Calculated properties

compound; system; functional; remark; elastic stiffness constant C11 [GPa]; elastic stiffness constant C12 [GPa]; elastic stiffness constant C13 [GPa]; elastic stiffness constant C33 [GPa]; elastic stiffness constant C44 [GPa]
La-doped wurtzite Al0.67Sc0.33N with La on 2.08% of cation sites; zero stress, one Al31Sc16LaN48 special quasirandom structure (SQS), single-domain; HSE; not checked against measurements; 301; 145; 132; 208; 99